First-principles data

DD-PBE0 on HSE06 geometries run on wurtzite GaN, nearest-neighbor Ca_Ga–Al_Ga pair, charge +1, spin 1, about C1 symmetry, nucleus: Ga with 4 N at 1.92 to 1.96 Å, 4.05 Å from the atom with the most spin finished: quadrupole coupling eQVzz/h of ⁶⁹Ga = 19.6 MHz, net spin on the atom (in its Voronoi cell) = -0.007 electrons